First-principles data

CsZnBi [P4/nmm]; DFT-PBEsol (remark: without LO-TO splitting); top optical phonon 149 cm⁻¹
rhombohedral FeZnSn₂O₆ [R3]; PBEsol+DMFT; largest lasting moment of a d shell in the paramagnet 3.860 μB; largest instantaneous moment of a d shell 3.880 μB